{"compound": "Sn9Si", "space_group": "R3m", "method": "PBEsol", "calculated E_gap [eV]": 0.00}